When a vacancy on the O sublattice (VO) in LaAgOS (P4/nmm, #129) is calculated with DD-RSH-CAM (remark: further charges may be stable; The perfect crystal gains by a distortion that a defect or a carrier set off in another calculation, so it is probably unstable at 0 K, and these numbers are for the undistorted form), the (+2/+1) thermodynamic transition level above the valence band edge is 1.95 eV and the (+2/+1) thermodynamic transition level below the conduction band edge is 0.86 eV.

When Zn in dilute solid solution in Heusler Co₂MnSi is calculated with DFT-r2SCAN (remark: it replaces Mn), the ΔH_soln (at solute saturation) is 0.41 eV and the solute relaxation volume is -0.7 Å³ per solute atom.

We ran DFT-r2SCAN on the bismuth–tantalum anti-site defect pair in orthorhombic BiTaO₄ (charge: 0) and found that its close anti-site pair energy is 2.63 eV.

We ran DFT-r2SCAN on a random solid solution of TiₓTa₁₋ₓFe₂ (x = 0.5) (P6₃/mmc, #194) and found that its average NN distance d(Ti–Ti) is 2.95 Å, its mean separation between nearest-neighbor titanium and tantalum atoms is 2.97 Å, its mean separation between nearest-neighbor titanium and iron atoms is 2.84 Å, its average NN distance d(Ta–Ta) is 2.97 Å and its mean separation between nearest-neighbor tantalum and iron atoms is 2.84 Å.

We ran r2SCAN with HSE06 band edges on a native O interstitial (Oᵢ) in Ca₂SnO₄ (Pbam, #55) (under the most favorable growth conditions for the defect) and found that its defect formation energy with E_F halfway between the VBM and CBM is 1.89 eV.

When a H interstitial (Hᵢ) in orthorhombic MoO₃ is calculated with r2SCAN+rVV10 with HSE06 band edges (remark: further charges may be stable), the PL FWHM (300 K, hole capture, initial charge 0) is 0.47 eV.

We ran DFT-HSE06 on a (101)-oriented surface of SrGaH₅ (Pnma, #62) (top layer half a layer of H, then 2 H, GaH, half a layer of H and Ga, from the bulk band edges) and found that its EA is 1.8 eV.

When a (11-20)-oriented surface of wurtzite ZnTe (top layer ZnTe, then ZnTe, from the bulk band edges) is calculated with DFT-HSE06, the E_vac − E_VBM is 5.5 eV. Measurements on ZnTe (phase not stated) find an ionisation energy of 5.76 eV (photothreshold).

When O vacancy hopping in Bi₂O₃ (P-42₁c, #114) (ion charge: -2, path: the easiest that leads in all three directions) is calculated with r2SCAN on a learned potential's paths, the migration energy for three-dimensional diffusion is 0.79 eV.

We ran DFT-r2SCAN on a (001)-oriented surface of Ca₅Au₂ (C2/c, #15) (top layer CaAu, then Ca) and found that its WF is 2.9 eV.

We ran r2SCAN with HSE06 band edges on Sn at the As position (SnAs) in SrGa₂As₂ (P2/m, #10) (Wyckoff 2n, x = 0.26, y = 0.5, z = 0.53, optimum growth conditions for this defect to form) and found that its defect formation energy at the valence band maximum (q = 0) is 0.87 eV and its defect formation energy at the valence band maximum (q = -1) is 0.88 eV.

We ran r2SCAN+rVV10 on a (100)-oriented surface of PtSe₄ (P2₁/c, #14) (top layer Se, then Se and Pt) and found that its outward relaxation of surface Se atoms relative to the slab center is 0.00 Å.